Computed values

Within PET-OMAD-S+D3(BJ) (machine-learned potential), ordered AlTe0.25Se0.5S0.25 (space group #156) is found to have a volume per atom of 23.9 Å³ per atom. Within PET-MAD-S 1.6 (machine-learned potential), ordered In0.5Ga0.5P0.5Sb0.5 (space group #156) (+2% biaxial strain in the (0001) plane, other dimensions held) (remark: without LO-TO splitting) is found to have a highest optical phonon frequency at Γ of 297 1/cm. Within MACE-MPA-0 (machine-learned potential), ordered W0.25Mo0.75Ru (space group #187) (remark: without LO-TO splitting) is found to have a highest optical phonon frequency at Γ of 167 1/cm. Within r²SCAN, wurtzite ZnO (space group #186) is found to have a hole conductivity effective mass (directional harmonic mean) of 0.561 m_0. In the lab, ZnO (P63mc) shows a hole mass of 0.59 m_e (wurtzite). TaCr2MoCN3 (space group #156) was studied in SevenNet-l3i5 (machine-learned potential), where its elastic modulus C11 equals 372.9 GPa, its elastic modulus C12 equals 193.2 GPa, its elastic modulus C13 equals 140.7 GPa, its elastic modulus C33 equals 602.2 GPa and its elastic modulus C44 equals -2.10 GPa. NaLaHfTiO6 (space group #216) was studied in PBEsol, where its volume per atom equals 12.4 Å³ per atom. Ta4GeC3 (space group #215) (+1.5% uniaxial strain along [001], other dimensions held) was studied in LDA (remark: without LO-TO splitting), where its highest optical phonon frequency at Γ equals 685 1/cm. Within PBEsol, Cd3B2Ge3C2 (space group #187) is found to have a volume per atom of 15.3 Å³ per atom.